{"formula": "the reaction cyclo[CH2CH2CH2CH2CH]* → cyclo[CH2CH2CH2CHCH]* + H* on Co(0001)", "xc": "harmonic transition-state theory on r²SCAN+rVV10//rev-vdW-DF2", "remark": "the same calculation in rev-vdW-DF2 missed its lab check on barriers", "decadic logarithm of the forward rate coefficient in s⁻¹ at 200 °C": 12.3, "decadic logarithm of the forward rate coefficient in s⁻¹ at 300 °C": 12.4, "decadic logarithm of the forward rate coefficient in s⁻¹ at 400 °C": 12.6, "300 °C reverse rate constant per site at unit coverages, log10(k/s⁻¹)": 8.3}